Within HSE06 on r²SCAN geometries, an O atom (bonded to 1 In, 1 Ga and 2 Zn; 2.80 Å from the defect) at an O vacancy holding one H (charge +1; as H on metal; the missing O was bonded to 1 Ga and 3 Zn; nearest metals Ga at 1.9 Å, Zn at 2.1 Å, Zn at 2.7 Å, Zn at 3.3 Å and Zn at 3.4 Å) in low-density amorphous InGaZnO₄ (5.53 g/cm³) (remark: such values missed their lab check; a learned potential made the glass) is found to have an oxygen-17 quadrupolar coupling C_Q of 1.60 MHz.